CuInO (Cmme) was studied in LDA (remark: doubtful), where its DOS near EF (about ±0.2 eV) equals 0.075 states/eV per atom.